ωB97M-V/SMD//B3LYP-D4 with no outer waters run on [GeF3(OH)(H2O)2] in water, octahedral, S = 0 finished: lowest Ge–F Wiberg bond index = 0.54, largest Ge–F Wiberg bond order = 0.57, Wiberg bond index (WBI) between Ge and the hydroxo ligand = 0.72, Wiberg index of the germanium–water bond = 0.35
ωB97M-V/SMD//B3LYP-D4 with no outer waters run on aqueous [GeF4(H2O)2], octahedral, singlet finished: lowest Ge–F Wiberg bond index = 0.56, largest Ge–F Wiberg bond order = 0.58, Wiberg index of the germanium–water bond = 0.38